When C23H11F5Se2S2 (P-1) is calculated with rVV10, the volume is 11.7 Å³ per atom.